Computed values

overall reaction W(CO)6(g) + 18 HCHO(g) → W(s) + 6 C2H6(g) + 12 CO2(g) / rev-vdW-DF2 (remark: this method missed its lab check, putting depositions too far uphill) / reaction energy from total electronic energies: -25.53 eV / ΔrG at 200 °C, pi = 1 bar for every gas: -21.81 eV / ΔrG at 300 °C, pi = 1 bar for every gas: -21.29 eV / ΔrG at 400 °C, pi = 1 bar for every gas: -20.77 eV
reaction NiCp(NO)(g) + 11/2 O2(g) → Ni(s) + 5 CO2(g) + 3/2 H2(g) + NO(g) + H2O(g) / rev-vdW-DF2 (remark: this method missed its lab check, putting depositions too far uphill) / reaction energy from total electronic energies: -21.74 eV / ΔrG at 200 °C, pi = 1 bar for every gas: -22.97 eV / ΔrG at 300 °C, pi = 1 bar for every gas: -23.20 eV / ΔrG at 400 °C, pi = 1 bar for every gas: -23.44 eV